Computed values

hydrogenated a-Si containing 10 atomic percent hydrogen (represented by H12Si108), reaction Si-H + H2 → Si-H + H2 of one molecule with one Si-H bond, attack on Si at one representative 1.5 Å bond, its nearest-neighbour distances being 1.50 Å to H and 2.33, 2.35 and 2.48 Å to Si, with the outgoing H attached to 1 Si
functional: r2SCAN on r2SCAN+rVV10 geometries
remark: not checked against measurements; a learned potential made the glass; some cells of the glass have a lower form
E(pre-reaction complex) − E(empty glass) − E(free molecule): 0.23 eV

amorphous SiCN:H with a hydrogen content of 39 at.% (simulation cell Si36N22C28H54), reaction Si-C + H2 → Si-H + H-C of one molecule with one Si-C bond, 1.95 Å bond selected for a low-energy activated complex, first shell of 2 N and 2 C for the attacked Si, 1 H and 3 Si for the leaving C, Si–C–neighbor angles 85°, 108°, 122°
functional: rev-vdW-DF2 on r2SCAN+rVV10 geometries
remark: not checked against measurements; the glass is a bond-switching model
E(pre-reaction complex) − E(empty glass) − E(free molecule): -0.15 eV

organosilicate glass (SiCOH) with one methyl group to three Si (modelled as Si30C10O55H30), reaction Si-CH3 + H2O → Si-OH + CH4 of one molecule with one Si-CH3 bond, at one 1.83 Å bond picked for a low product, with the attacked Si bonded to 3 O and 1 C, and the leaving C to 3 H and 1 Si at angles of 109°, 112° and 113° to the bond
functional: PBE0-D3(BJ) on r2SCAN+rVV10 geometries
remark: not checked against measurements; the glass is a bond-switching model
E(pre-reaction complex) − E(empty glass) − E(free molecule): 0.06 eV

amorphous SiOCN with 11 at.% H (Si40O40N18C10H14 model), reaction Si-N + NH3 → Si-NH2 + H-N of one molecule with one Si-N bond, at a representative 1.73 Å Si–N bond, attacked Si coordinated by 2 O, 1 N and 1 C, leaving N by 3 Si at 116° and 118° to the bond
functional: r2SCAN+rVV10
remark: not checked against measurements; the glass is a bond-switching model
E(pre-reaction complex) − E(empty glass) − E(free molecule): -0.63 eV